crystal; symmetry; case; theory; remark; result
beta-Si₃N₄; -; N vacancy neighboring Hf substituting for Si, in its lowest form at each charge; HSE; not checked against measurements; "minimum principal component of the elastic dipole tensor, charge state +1, Fermi level at the valence band maximum (positive for expansion) 1.6 eV; elastic dipole tensor, middle principal component, q = +1, E_F at VBM, positive if the defect expands the lattice 9.1 eV; largest eigenvalue of the defect force-dipole tensor at charge +1, with the Fermi level at the valence band edge (positive when the defect expands the lattice) 13.7 eV"
α-cristobalite SiO₂(101) surface with 4.9 OCH₃/nm²; -; "band of the Si-O stretch of O bonded to C and Si (mixed with the O-C stretch of CH3 bonded to O; motion of the slab's own bonds; 8 modes per cell), 1.6 nm² cell"; GGA-PBEsol; "not checked against measurements; less sure, as it couples to atoms that were held"; out-of-plane IR intensity per cell 190 km/mol
monoclinic HfO₂; -; Lu substituting for Hf neighboring In substituting for Hf, net spin 0 μB at charge 0 and 1 μB at charge -1; r²SCAN; "one charge is never the lowest (negative U); this method missed its lab check"; "acceptor level (0/−1) above E_v 0.59 eV; acceptor level (0/−1) below E_c 4.00 eV"
In_6 cluster on Mo(110) with a 1/2 ML (2×1) O overlayer in threefold hollows; -; lowest form found, unreacted with the surface; GGA-PBEsol; "the same calculation in r2SCAN+rVV10 missed its lab check; a larger cell may hold a lower, longer shape"; "E_b/n relative to isolated adatoms (positive = attractive) 0.08 eV; energy required to detach a single atom from the cluster onto the bare surface as an isolated adatom 0.17 eV; binding energy per atom relative to free atoms (positive = bound) 2.80 eV; fragmentation energy into adsorbed clusters of 4 and 2 atoms 0.10 eV; fragmentation energy into adsorbed clusters of 3 and 3 atoms -0.13 eV"
clean p(2×2)-reconstructed Si₀.₅Ge₀.₅(100) surface with asymmetric dimers; -; "surface Si atom (bonded to Si and 2 Ge, and to C of the adsorbate; 0.5 Å below the adsorbate-free surface's top heavy atom) beside reacted Pt(MeCp)Me3 (split into C8H13Pt (on Ge and Si) and CH3 (on Si)), coverage 0.82 per nm²"; r²SCAN ΔSCF on r²SCAN+rVV10 geometries; "its lab check passed, but had no case like this; one random arrangement of the alloy; other products may be lower"; "Si 2p3/2 BE (vs. E_vac of the adsorbate-free surface, one-point calibration to experiment) 104.21 eV; Si 2p3/2 CLS relative to the substrate component 0.00 eV; Si 2p3/2 CLS in the initial-state approximation, relative to the substrate peak -0.01 eV; screening component of the substrate-referenced silicon 2p3/2 binding-energy shift 0.01 eV"
TaN; #189; Ni diffusing by the vacancy mechanism, on Ta's site, paired with a vacancy of Ta; RPBE on r²SCAN geometries; "not checked against measurements; may not be converged with the cell's size"; solute–vacancy binding energy (positive = attractive) -0.18 eV
Hf₀.₇₅Zr₀.₂₅O₂ with the monoclinic P21/c structure, Mg acceptors on 6.25% of the cation sublattice, O-site vacancies (3.12%) providing charge compensation; -; stress-free, one quasi-random Hf23Zr7Mg2O62 cell; HSE; not checked against measurements; theoretical E_gap (counting any defect levels) 5.29 eV
free-standing α-PbO₂-type (Pbcn) TiO₂(110) slab with 4 cation layers; -; indexed on a 4.5 × 5.5 × 4.9 Å cell, with 2 HF taken up on each face per 35 Å² cell; one-shot HSE06 on r²SCAN+rVV10 orbitals and geometries; "not checked against measurements; sensitive to the arrangement of H; the k-mesh can miss a band edge"; ionisation potential averaged over the two faces 8.89 eV
fluorinated wurtzite ZnO(101̄0) (F coverage 11.9 nm⁻²); -; "surface F atom (bonded to Zn, and to Ti of the adsorbate; level with the adsorbate-free surface's top heavy atom) beside reacted TiCl4 (split into Cl3Ti (on F, O and Zn) and Cl (on Zn)), coverage 0.75 per nm²"; HSE06 ΔSCF on r²SCAN+rVV10 geometries; "its lab check passed, but had no case like this; the surface is metastable, as it has a lower form; other products may be lower"; F 1s BE (vs. E_vac of the adsorbate-free surface, one-point calibration to experiment) 692.21 eV
O vacancy occupied by a single H atom in amorphous In-Ga-Zn-O (In:Ga:Zn = 5:1:6); -; mean over sites; HSE06 + transition-state theory with r²SCAN prefactors; "a learned potential made the glass; not checked against measurements; in r2SCAN it would probably ionise first at some sites"; log10 hopping rate [s⁻¹], metal-bound H to OH, lowest-E_a hop, charge state +1, 100 °C -0.9
C2H4 adsorbed on bare Al(111); -; coverage 0.91 per nm², intact; rev-vdW-DF2; -; shortest adsorbate–surface C–Al distance 2.05 Å
gaseous Ru(O2CH)3; -; name: tris(formato)ruthenium; binary-encounter-Bethe (BEB) theory on G0W0 levels//ωB97X-D3(BJ); not checked against measurements; "peak value of the total electron ionisation cross-section Q_ion 20.8 Å²; electron energy at the peak of the ionisation cross section 92 eV"
T-phase (P42/nmc) ZrO₂ (101) film with 6 layers of metal ions and vacuum on both sides; -; indexed on a 3.6 × 3.6 × 5.2 Å cell, with 2 H2O taken up on each face per 45 Å² cell; r²SCAN on r²SCAN+rVV10 geometries; "not checked against measurements; sensitive to the arrangement of H"; absolute value of the vacuum-level discontinuity across the film 0.00 eV
reaction of H₃PO₄ with Sc(OH)F(H₂O)–NHSc(OH)₂(H₂O) (model compound for ScN) that cleaves the Sc–N linkage in aqueous solution; -; 3 further explicit waters, etchant at 1 mol/L, a path on which the metal first binds the new group; r²SCAN-D4/SMD//B3LYP-D4; "this method missed its lab check; the change with temperature is unreliable; the metal has fewer neighbors than in many solids, so may react far more easily than its film; the metal may hold too few waters; ωB97M-V's barriers on metals are below measured ones; forms with a further bridge, which can be much lower, were left out"; "base-10 logarithm of the per-bond Eyring rate in s⁻¹ at 80 °C and an etchant concentration of 1 mol L⁻¹ 5.8; base-10 logarithm of the per-bond Eyring rate in s⁻¹ at 160 °C and an etchant concentration of 1 mol L⁻¹ 7.1"
Zn₂SnO₄ (P₄₁₂₂) with 6.25% In substitution for Zn (1.5×10²¹ cm⁻³); -; periodic array of neutral dopants, site beside 6 O, at the undoped r2SCAN lattice, site symmetry 2, no spin-orbit coupling; TASK on r²SCAN geometries; "not checked against measurements; another form is close in energy, and other methods may prefer it"; "ΔE on doping of the lowest split VBM level -0.249 eV; spectral weight (SW) of the lowest of the levels split from the top of the valence band 12 %; shift of the second-lowest VBM sublevel (doped − undoped) -0.061 eV; weight of the second-lowest split VBM level in the spectral function 46 %; doping-induced shift of the third-lowest split valence band edge level 0.000 eV; share of spectral weight in the third-lowest sublevel of the split VBM 33 %"
a 2-atom Ru cluster on W(110), with half a layer of O in threefold hollows (2×1); -; lowest form found, including any reaction with the surface; r²SCAN+rVV10; "this method missed its lab check; may include a change of the surface itself; it reacts with the surface, and a lower structure may well be missing"; "E_b/n relative to isolated adatoms (positive = attractive) 0.06 eV; E_form per atom (vs. bulk metal) 1.17 eV"
sapphire (Al₂O₃); -; Ge substituting for Al neighboring Ca substituting for Al, charge -1, spin 1/2, about C3 symmetry, nucleus: Al with 6 O at 1.84 to 1.99 Å, 3.51 Å from the atom with the most spin, mean of 3 alike; PBEsol on HSE06 geometries; this charge is never the stable one; "²⁷Al nuclear quadrupole coupling constant (NQCC) 2.82 MHz; spin-up minus spin-down electron count in the atom's Voronoi cell 0.003 electrons"
B3 AlAs; -; diffusion of Al-site Ga via Al vacancies, path: the lowest for long-range travel, charge -3; HSE; "a rival form or path lies close; not checked against measurements"; "lowest principal value of the elastic dipole difference, saddle point minus orientation-averaged ground state (positive = expansive) -3.4 eV; middle eigenvalue of ΔP = P_saddle − ⟨P_ground state⟩, with ⟨ ⟩ the average over orientations (positive for lattice expansion) -1.4 eV; highest principal value of the activation elastic dipole tensor (saddle point minus orientation-averaged ground state, positive for expansion) 4.4 eV"
zinc blende GaSb; #216; H interstitial neighboring a Ga vacancy, in its lowest form at each charge; r²SCAN; not checked against measurements; "double acceptor level (−1/−2) above E_v 0.14 eV; d(E_T − E_V)/dp, -1/-2 level 1 meV/GPa; pressure coefficient of E_C − ε(-1/-2) 140 meV/GPa"
wurtzite CdS (P63mc) with I on 2.78% of the S sites (5.5×10²⁰ cm⁻³); -; periodic array of neutral dopants, at the undoped r2SCAN+rVV10 lattice, no spin-orbit coupling; HSE06 on r²SCAN geometries; not checked against measurements; Fermi energy E_F above the conduction-band minimum (CBM) 0.966 eV
gas-phase protolytic ligand exchange between Al(C₂H₅)₃ and CH₃C(O)OH forming Al(CH₃C(O)O)(C₂H₅)₂ and C₂H₆; -; -; ωB97X-D3(BJ); -; "activation entropy at 298 K and 1 bar relative to the separated reactants on the singlet surface -191.8 J/(mol K); ΔZPE‡ (singlet, relative to separated reactants) -1.2 kJ mol⁻¹"
gaseous ScEtCl2; -; name: dichloro(ethyl)scandium; binary-encounter-Bethe (BEB) theory on G0W0 levels//ωB97X-D3(BJ); not checked against measurements; "electron-impact TICS at 10 eV 0.0678 Å²; electron-impact TICS at 12 eV 0.506 Å²; electron-impact TICS at 15 eV 2.83 Å²; electron-impact TICS at 20 eV 6.80 Å²; electron-impact TICS at 30 eV 12.0 Å²; electron-impact TICS at 50 eV 16.0 Å²"
zircon-type HfSiO₄; -; H interstitial neighboring Ti substituting for Hf, charge 0, spin 1/2, about C1 symmetry, nucleus: O with 1 Si at 1.61 Å, 1 Ti at 2.03 Å and 1 Hf at 2.20 Å, 2.03 Å from the atom with the most spin; PBEsol on HSE06 geometries; -; "isotropic hyperfine interaction with the oxygen-17 nucleus 7.68 MHz; ¹⁷O dipolar hyperfine coupling T (A∥ = a_iso + 2T) -2.71 MHz; quadrupolar coupling constant χ of oxygen-17 2.95 MHz; spin-up minus spin-down electron count in the atom's Voronoi cell 0.026 electrons"
zinc blende GaAs; -; Ir substituting for Ga, charge 0, spin 1, about Cs symmetry, nucleus: Ga with 4 As at 2.45 to 2.49 Å, 3.99 Å from the atom with the most spin, mean of 2 alike; PBEsol on HSE06 geometries; the ground state is unsure; spin-up minus spin-down electron count in the atom's Voronoi cell 0.017 electrons